DFT results

amorphous Ga2O3, O atom (neighbours Ga at 1.76 Å (which has 4 O), Ga at 1.90 Å (4 O), Ga at 2.05 Å (6 O); 3.6 Å from the defect) at an O vacancy with one H 2.3 Å away (charge -1; as H on metal; the missing O was bonded to 3 Ga; the metals nearest to the vacant site are Ga at 1.0 Å, Ga at 1.7 Å, Ga at 3.0 Å, Ga at 3.5 Å and Ga at 3.6 Å) by LAK ΔSCF on r2SCAN geometries (remark: not checked against measurements; a learned potential made the glass; metals trap two of the electrons; includes a lasting rearrangement of the glass; without the cell's charged background, about 0.2 eV higher per unit of positive charge) -> XPS chemical shift ΔEb of the O 1s level relative to its mean in the defect-free film -0.72 eV
amorphous SiO2 with 4.1 OH groups/nm², O atom (in ClOV; bonded to V; accepting an H bond from O) of the adsorbed product of the step O-H* + O-VOCl2* → (O)2VOCl* + HCl (earlier: VOCl3 binds at O-H and loses Cl as HCl), at a coverage of 0.69/nm² by r2SCAN ΔSCF on r2SCAN+rVV10 geometries (remark: not checked against measurements; one small patch, and a learned potential made the glass; the surface is metastable, as it has a lower form; the product may have lower forms) -> O 1s core-electron binding energy shift (ΔCEBE) relative to O bound to V in an isolated VOCl3 molecule -0.90 eV, O 1s CLS in the initial-state approximation, relative to O bonded to V in isolated VOCl3 molecules -0.21 eV, final-state term of ΔBE(O 1s) vs. gas-phase VOCl3 (reference O bonded to V) -0.69 eV
amorphous phase of In-Ga-Zn-O with 2:3:1 cation stoichiometry, O atom (neighbours Ga at 1.81 Å (which has 4 O), In at 2.14 Å (5 O), In at 2.17 Å (4 O); 3.38 Å from the defect) at an O vacancy (charge 0; the missing O was bonded to 3 In; nearest metals In at 1.8 Å, In at 2.0 Å, In at 2.5 Å, Zn at 3.4 Å and Ga at 3.5 Å) by HSE06 ΔSCF on r2SCAN geometries (remark: not checked against measurements; a learned potential made the glass) -> XPS chemical shift ΔEb of the O 1s level relative to its mean in the defect-free film -0.79 eV
tetragonal SrTiO3 in I4/mcm, platinum substitutional on titanium, charge 0, atom: O with 1 Ti at 1.94 Å, 1 Pt at 1.99 Å and 4 Sr at 2.66 to 2.89 Å, 2.0 Å from the defect by PBEsol ΔSCF on r2SCAN geometries (remark: such values missed their lab check) -> O 1s XPS chemical shift vs. the equivalent site in the defect-free crystal 0.58 eV, O 1s core-level binding energy shift relative to the average over O sites in the perfect crystal 0.58 eV
Si(001)/SiO2/HfO2 structure with lanthanum incorporated in the gate dielectric, O atom (bonded to 1 Si at 1.59 Å and 1 La at 2.25 Å with an angle of 143°; 3.7 Å from the defect's centre; 0.6 Å into the amorphous SiO2 from the SiO2/HfO2 interface nearest the channel's upper face) at an O vacancy with added H (charge +1; at the SiO2/HfO2 interface nearest the channel's upper face) in a stack by PBEsol ΔSCF on HSE06 geometries (remark: atoms' shifts narrowly missed their lab check; one small model of the interface; includes a wider rearrangement of the stack; atoms move off their sites) -> O 1s core-level shift relative to the mean binding energy inside the defect-free amorphous SiO2 on the channel's upper face -1.88 eV, initial-state ΔEB of O 1s relative to the mean line in amorphous SiO2 on the channel's upper surface without the defect -1.35 eV, final-state (screening) part of the O 1s shift relative to the mean line inside the amorphous SiO2 on the channel's upper face without the defect -0.53 eV
C-type Y2O3, hafnium substitutional on yttrium, charge -1, on the Y site with 6 O at 2.25 to 2.33 Å, atom: O with 3 Y at 2.19 to 2.27 Å and 1 Hf at 2.76 Å, 2.8 Å from the defect by r2SCAN ΔSCF (remark: such values missed their lab check) -> ΔBE(O 1s) vs. defect-free bulk -0.79 eV, O 1s initial-state CLS vs. defect-free bulk -0.61 eV, core-hole screening component of the oxygen 1s XPS chemical shift vs. the defect-free crystal -0.18 eV
amorphous ternary oxide containing indium and gallium in a mole ratio of 3 to 1, O atom (of those within 4 Å) whose 1s level changes most at an O vacancy (charge +2) by HSE06 ΔSCF on r2SCAN geometries (remark: not checked against measurements; a learned potential made the glass; without the cell's charged background, about 0.2 eV higher per unit of positive charge; some sites aren't minima in HSE06; some sites include a lasting rearrangement of the glass) -> average O 1s chemical shift from the mean oxygen binding energy in the defect-free film (35 sites) 0.42 eV, O 1s core-level binding energy shift relative to the O average in the defect-free film (minimum over 35 sites) -0.55 eV, O 1s chemical shift with respect to the average O 1s binding energy in the defect-free film, highest of 35 sites 1.15 eV, mean core-level binding-energy shift ΔEB of O 1s (7 sites bonded to 2 In and 1 Ga, zero at the O average of the defect-free film) 0.29 eV, mean core-level binding-energy shift ΔEB of O 1s (6 sites bonded to 2 In and 2 Ga, zero at the O average of the defect-free film) 0.81 eV, average O 1s binding energy shift of the 6 O atoms coordinated by 3 In, with respect to the O average in the defect-free film -0.09 eV
amorphous In-Ga-Zn oxide (In:Ga:Zn = 3:2:1), O atom (neighbours Ga at 1.81 Å (which has 4 O), In at 2.14 Å (6 O), In at 2.21 Å (5 O); 3.12 Å from the defect) at an O vacancy (charge 0; the missing O was bonded to 1 In, 1 Ga and 2 Zn; nearest metals Ga at 1.7 Å, Zn at 2.0 Å, In at 2.4 Å, Zn at 2.5 Å and Ga at 3.2 Å) by LAK ΔSCF on r2SCAN geometries (remark: not checked against measurements; a learned potential made the glass) -> XPS chemical shift ΔEb of the O 1s level relative to its mean in the defect-free film -0.18 eV
ZnO, gallium–silver complex (Ga_Zn–Ag_Zn), charge 0, atom: O with 1 Ga at 1.82 Å, 2 Zn at 1.96 to 1.97 Å and 1 Ag at 2.37 Å, 1.8 Å from the defect by PBEsol ΔSCF on r2SCAN geometries (remark: such values missed their lab check) -> ΔBE(O 1s) vs. defect-free bulk 0.05 eV
amorphous In-Ga oxide (In:Ga = 2:1), O atom (neighbours Ga at 1.99 Å (which has 5 O), In at 2.15 Å (5 O), In at 2.22 Å (6 O), In at 2.23 Å (5 O); 2.49 Å from the defect) at an O vacancy holding one H (charge +1; as H on metal; the missing O was bonded to 4 In; nearest metals In at 2.0 Å, In at 2.2 Å, In at 2.3 Å, In at 2.6 Å and In at 3.6 Å) by HSE06 ΔSCF on r2SCAN geometries (remark: not checked against measurements; a learned potential made the glass; without the cell's charged background, about 0.2 eV higher per unit of positive charge) -> XPS chemical shift ΔEb of the O 1s level relative to its mean in the defect-free film 0.31 eV
rutile GeO2 in P4_2/mnm, hydrogen–gallium complex (H_i–Ga_Ge), charge 0, atom: O with 2 Ge at 1.86 Å and 1 Ga at 1.94 Å, 1.9 Å from the defect by r2SCAN ΔSCF (remark: such values missed their lab check) -> ΔBE(O 1s) vs. defect-free bulk -0.47 eV, O 1s initial-state CLS vs. defect-free bulk -0.53 eV, core-hole screening component of the oxygen 1s XPS chemical shift vs. the defect-free crystal 0.06 eV
adsorbate-free (100) surface of Si0.5Ge0.5 with p(2×2)-ordered tilted dimers, O atom (bonded to H and O, and to Si of the surface) of intact adsorbed H2O2, at a coverage of 0.82/nm² by r2SCAN ΔSCF on r2SCAN+rVV10 geometries (remark: not checked against measurements; one random arrangement of the alloy; at best metastable, as a reacted form is lower; less sure, as electrons probably drifted into a level that the hole pulls down) -> shift in oxygen 1s binding energy from that of oxygen bonded to hydrogen and oxygen in H2O2 vapor -1.56 eV, screening part of the O 1s BE shift vs. the O with H and O neighbors in gaseous H2O2 -4.45 eV
amorphous InGaZnO4 of low density (5.24 g/cm³), O atom (neighbours Ga at 1.84 Å (which has 4 O), Zn at 1.87 Å (3 O), Zn at 1.90 Å (3 O); 3.25 Å from the defect) at an O vacancy with one H 2.5 Å away (charge -1; as H on metal; the missing O was bonded to 1 In and 2 Zn; the metals nearest to the vacant site are Zn at 1.2 Å, In at 1.9 Å, Zn at 2.8 Å, Ga at 3.1 Å and Ga at 3.4 Å) by r2SCAN ΔSCF (remark: not checked against measurements; a learned potential made the glass; metals trap two of the electrons, and in HSE06 such forms are almost never as stable as charge +1; without the cell's charged background, about 0.2 eV higher per unit of positive charge) -> XPS chemical shift ΔEb of the O 1s level relative to its mean in the defect-free film 0.81 eV
monoclinic HfO2(010) between molybdenum(110) electrodes, O atom (bonded to 4 Hf at 2.09 to 2.21 Å; 2.6 Å from the defect's centre; 4.0 Å into the monoclinic HfO2(010) from the electrode's outer plane) at interstitial O (1.5 Å outside the electrode's outer plane) in a stack by r2SCAN ΔSCF (remark: atoms' shifts narrowly missed their lab check; one small model of the interface) -> XPS binding-energy shift of O 1s from the same atom's defect-free value -0.08 eV
amorphous ternary oxide containing indium and gallium in a mole ratio of 1 to 1, O atom (neighbours Ga at 1.96 Å (which has 5 O), In at 2.15 Å (5 O), In at 2.21 Å (4 O), In at 2.31 Å (6 O); 2.65 Å from the defect) at an O vacancy holding one H (charge +1; as H on metal; the missing O was bonded to 2 In and 1 Ga; nearest metals Ga at 1.7 Å, In at 2.2 Å, In at 2.3 Å, In at 3.6 Å and In at 3.7 Å) by LAK ΔSCF on r2SCAN geometries (remark: not checked against measurements; a learned potential made the glass; without the cell's charged background, about 0.2 eV higher per unit of positive charge) -> XPS chemical shift ΔEb of the O 1s level relative to its mean in the defect-free film 0.91 eV
monoclinic HfO2 in P21/c, Sn on Hf's site next to Y on Hf's site, charge -1, atom: O with 1 Sn at 1.99 Å, 1 Hf at 2.08 Å and 1 Y at 2.19 Å, 2.0 Å from the defect by PBEsol ΔSCF on r2SCAN geometries (remark: such values missed their lab check) -> O 1s XPS chemical shift vs. the equivalent site in the defect-free crystal -0.39 eV, O 1s core-level binding energy shift relative to the average over O sites in the perfect crystal -0.63 eV
m-phase HfO2(001) on an amorphous SiO2 layer, O atom (bonded to 1 Si at 1.71 Å and 2 Hf at 2.11 to 2.17 Å; 3.4 Å from the defect's centre; at the interface) at interstitial H (charge +1; 1.5 Å into the amorphous SiO2 from the interface) in a stack by r2SCAN ΔSCF on HSE06 geometries (remark: atoms' shifts narrowly missed their lab check; one small model of the interface) -> O 1s core-level shift relative to the mean binding energy inside the defect-free monoclinic HfO2 0.58 eV
amorphous ternary oxide containing gallium and zinc in a mole ratio of 1 to 5, O atom (neighbours Zn at 1.95 Å (which has 3 O), Zn at 1.97 Å (4 O), Zn at 2.05 Å (4 O), Zn at 2.10 Å (4 O); 2.95 Å from the defect) at an O vacancy holding one H (charge +1; as H on metal; the missing O was bonded to 2 Ga and 1 Zn; nearest metals Ga at 1.9 Å, Ga at 2.0 Å, Zn at 2.6 Å, Zn at 3.0 Å and Zn at 3.4 Å) by LAK ΔSCF on r2SCAN geometries (remark: not checked against measurements; a learned potential made the glass; without the cell's charged background, about 0.2 eV higher per unit of positive charge) -> XPS chemical shift ΔEb of the O 1s level relative to its mean in the defect-free film 0.26 eV
amorphous Al2O3 capped with amorphous HfO2, O atom (bonded to 4 Hf at 2.11 to 2.59 Å; 4.5 Å from the defect's centre; 3.4 Å into the amorphous HfO2 from the other interface) at an O vacancy (charge +1; spin moment 1 μB; 4.1 Å into the amorphous HfO2 from the interface) in a stack by r2SCAN ΔSCF on HSE06 geometries (remark: atoms' shifts narrowly missed their lab check; one small model of the interface; the mean of any spin-split line; includes a wider rearrangement of the stack) -> O 1s BE shift (reference: mean peak position inside the amorphous HfO2, defect absent) -0.10 eV
bare (0001)-oriented slab of hexagonal La2O3, O atom (bonded to C, and to 3 La of the surface) of intact adsorbed Mo(CO)6, at a coverage of 0.83/nm² by HSE06 ΔSCF on r2SCAN+rVV10 geometries (remark: its lab check passed, but had no case like this; the substrate's O line converged slowly; a bond of the surface opens; a little less sure, as it converged slowly) -> O 1s CLS relative to the substrate component 2.52 eV
W(001)/orthorhombic Hf0.5Zr0.5O2/W(001) stack with 6.0 extra O atoms per nm², O atom (bonded to 2 W at 1.99 to 2.11 Å and 1 Hf at 2.04 Å; 2.9 Å from the defect's centre; 1.3 Å outside the electrode's outer plane that the polarization points away from) at N on O's site (1.3 Å outside the electrode's outer plane that the polarization points away from) in a stack by r2SCAN ΔSCF (remark: atoms' shifts narrowly missed their lab check; one small model of the interface; the stack has a lower, rebuilt form) -> XPS binding-energy shift of O 1s from the same atom's defect-free value -0.13 eV
SiO2 on (11-20) 4H-SiC, O atom (bonded to 3 Si at 1.81 to 1.84 Å; 0.4 Å from the defect's centre; 2.6 Å into the 4H-SiC from the interface) at a C vacancy (charge 0; 2.2 Å into the 4H-SiC from the interface) in a stack by HSE06 ΔSCF (remark: atoms' shifts narrowly missed their lab check; one small model of the interface; atoms move off their sites) -> XPS binding-energy shift of O 1s from the same atom's defect-free value 1.46 eV
alpha-Al2O3 in R-3c, Y on Al's site next to interstitial O, charge 0, atom: O with 1 O at 1.43 Å, 1 Al at 1.72 Å and 1 Y at 2.36 Å, part of the defect by HSE06 ΔSCF on r2SCAN geometries (remark: such values missed their lab check) -> ΔBE(O 1s) vs. defect-free bulk 1.38 eV
amorphous phase of In-Ga-Zn-O with 10:1:1 cation stoichiometry, O atom (neighbours In at 2.08 Å (which has 5 O), In at 2.22 Å (5 O), In at 2.25 Å (5 O), In at 2.36 Å (6 O)), non-defective cell, melt-quench realization 5 by r2SCAN ΔSCF (remark: not checked against measurements; a learned potential made the glass) -> XPS chemical shift ΔEb of the O 1s level relative to its mean in the defect-free film 0.22 eV
amorphous Al2O3 capped with amorphous ZrO2, O atom (bonded to 3 Al at 1.78 to 1.95 Å; 2.8 Å from the defect's centre; 2.8 Å into the amorphous Al2O3 from the interface) at an O vacancy (charge 0; 4.2 Å into the amorphous Al2O3 from the interface) in a stack by PBEsol ΔSCF on HSE06 geometries (remark: atoms' shifts narrowly missed their lab check; one small model of the interface; includes this model's interface dipole) -> O 1s BE shift (reference: mean peak position inside the amorphous ZrO2, defect absent) 0.82 eV, O 1s initial-state shift with respect to the average binding energy in the interior of the amorphous ZrO2 without the defect -0.08 eV, final-state relaxation component of the oxygen 1s photoemission shift from the average line inside the amorphous ZrO2 before the defect is introduced 0.90 eV
amorphous phase of In-Ga-Zn-O with 1:1:4 cation stoichiometry, O atom (neighbours Zn at 1.96 Å (which has 4 O), In at 2.09 Å (4 O), In at 2.12 Å (4 O), Zn at 2.45 Å (4 O); 2.56 Å from the defect) at an O vacancy holding one H (charge +1; as H on metal; the missing O was bonded to 1 In, 1 Ga and 2 Zn; nearest metals Ga at 1.8 Å, Zn at 2.0 Å, In at 2.5 Å, Zn at 2.6 Å and Ga at 3.2 Å) by LAK ΔSCF on r2SCAN geometries (remark: not checked against measurements; a learned potential made the glass; without the cell's charged background, about 0.2 eV higher per unit of positive charge) -> XPS chemical shift ΔEb of the O 1s level relative to its mean in the defect-free film 0.92 eV
amorphous ternary oxide containing indium and zinc in a mole ratio of 1 to 2, O atom (neighbours Zn at 1.98 Å (which has 4 O), In at 2.12 Å (5 O), In at 2.21 Å (4 O); 3.75 Å from the defect) at an O vacancy holding one H (charge -1; as H on metal; the missing O was bonded to 3 In and 1 Zn; nearest metals In at 2.2 Å, In at 2.2 Å, Zn at 2.3 Å, In at 2.3 Å and In at 3.1 Å) by r2SCAN ΔSCF (remark: not checked against measurements; a learned potential made the glass; it may ionize in a larger cell; metals trap two of the electrons, and in HSE06 such forms are almost never as stable as charge +1; without the cell's charged background, about 0.2 eV higher per unit of positive charge) -> XPS chemical shift ΔEb of the O 1s level relative to its mean in the defect-free film -0.98 eV
amorphous ternary oxide containing gallium and zinc in a mole ratio of 2 to 1, O atom (neighbours Ga at 1.85 Å (which has 4 O), Ga at 1.88 Å (5 O), Ga at 1.93 Å (4 O); 2.61 Å from the defect) at an O vacancy (charge 0; the missing O was bonded to 2 Ga and 1 Zn; nearest metals Ga at 1.4 Å, Zn at 1.7 Å, Ga at 1.8 Å, Zn at 3.3 Å and Ga at 3.5 Å) by r2SCAN ΔSCF (remark: not checked against measurements; a learned potential made the glass) -> XPS chemical shift ΔEb of the O 1s level relative to its mean in the defect-free film 0.04 eV
Al2O3 on cation-terminated In0.5Ga0.5As(001), O atom (bonded to 2 Al at 1.71 to 2.11 Å and 1 Ga at 1.85 Å; 1.5 Å from the defect's centre; 0.9 Å into the amorphous Al2O3 from the interface) at an O vacancy (charge +2; at the interface) in a stack by PBEsol ΔSCF on HSE06 geometries (remark: atoms' shifts narrowly missed their lab check; one small model of the interface; the alloy is an ordered stand-in) -> O 1s BE shift (reference: mean peak position inside the amorphous Al2O3, defect absent) -0.52 eV, O 1s initial-state shift with respect to the average binding energy in the interior of the amorphous Al2O3 without the defect 0.34 eV, final-state relaxation component of the oxygen 1s photoemission shift from the average line inside the amorphous Al2O3 before the defect is introduced -0.86 eV
amorphous InGaZn4O7 capped with amorphous Al2O3, added O atom (bonded to 2 Al at 1.75 to 1.83 Å and 1 In at 2.29 Å; 1.4 Å into the amorphous Al2O3 from the interface) at interstitial O (charge 0; 1.4 Å into the amorphous Al2O3 from the interface) in a stack by r2SCAN ΔSCF on HSE06 geometries (remark: atoms' shifts narrowly missed their lab check; one small model of the interface; includes a wider rearrangement of the stack; atoms move off their sites) -> O 1s BE shift (reference: mean peak position inside the amorphous Al2O3, defect absent) -0.23 eV
amorphous phase of In-Ga-Zn-O with 5:1:6 cation stoichiometry, O atom (neighbours In at 2.06 Å (which has 6 O), In at 2.08 Å (5 O), In at 2.14 Å (6 O); 3.62 Å from the defect) at an O vacancy (charge 0; the missing O was bonded to 4 Zn; nearest metals Zn at 1.5 Å, Zn at 1.6 Å, Zn at 1.7 Å, Zn at 2.9 Å and Zn at 3.2 Å) by HSE06 ΔSCF on r2SCAN geometries (remark: not checked against measurements; a learned potential made the glass) -> XPS chemical shift ΔEb of the O 1s level relative to its mean in the defect-free film -0.32 eV
SiO2 on Si0.75Ge0.25(110) pseudomorphic to Si, O atom (bonded to 2 Si at 1.61 to 1.68 Å with an angle of 140°; 3.3 Å from the defect's centre; 0.8 Å into the amorphous SiO2 from the interface) at a Si dangling bond (backed by three Si, a centre of the Pb family) (charge -1; 0.5 Å into the Si0.75Ge0.25 from the interface) in a stack by HSE06 ΔSCF (remark: atoms' shifts narrowly missed their lab check; one small model of the interface) -> XPS binding-energy shift of O 1s from the same atom's defect-free value -0.57 eV